DFT results

Crystal  System  Functional  Remark  Result
HfCp2Me2 adsorbed on Ru(0001), with a quarter layer of O in hcp hollows (2×2)  0.99 intact molecules per nm²  r2SCAN+rVV10  at best metastable, as a reacted form is lower in r2SCAN+rVV10  Q$_{Bader}$(adsorbate), net 0.30 e; work function change upon adsorption -1.84 eV
MoH2(cyclo[CCHCHCHCH])Cp adsorbed on Mo(111)  -  rev-vdW-DF2  -  adsorbate net charge from Bader charge analysis -1.79 e; Δφ on adsorption at 1.55 nm² per adsorbate -0.35 eV; largest harmonic frequency of the adsorbed species 3139 cm^-1